Calculated properties

formula  space group  theory  result
Li4S4Zr  C2/m  an optimally tuned hybrid (PBE-based)  tuned short-range Hartree–Fock exchange fraction 34.2 %; ⟨r²⟩ − ⟨r⟩² of the Wannier function used for tuning 2.02 Å²
Li5O3Tl  R3m  r2SCANh  cell volume per atom 10.9 Å³ per atom